Computed values

Mo(C2H4)F4* → MoF4* + C2H4* on Mo(110)
functional: r²SCAN+rVV10//rev-vdW-DF2
remark: the same calculation in rev-vdW-DF2 missed its lab check; the saddle has no imaginary mode on a rigid slab
reaction barrier measured from the adsorbed reactant: 0.69 eV